First-principles data

Al2CTe (space group R3m) was studied in DFT-PBE (remark: doubtful: the gap is so narrow that the bands may be crossed or inverted), where its calculated direct band gap equals 0.430 eV.
GaP (space group R-3m) (-0.5% biaxial strain in the (11-20) plane) was studied in DFT-r2SCAN, where its static dielectric constant ε_0 equals 12.1. When unstrained GaP (zincblende, F-43m) is measured, the static permittivity is 11.1 (298 K).